DFT results

orthorhombic Ti₃PdPt₂Ge₂Si (Amm2) | hybrid DFT (HSE06) (remark: doubtful: it includes the strain energy of another functional's geometry) | mixing enthalpy with respect to P6̄2m Ti₃Pd₃Ge₂Si and P6̄2m Ti₃Pt₃Ge₂Si: -4.698 meV per atom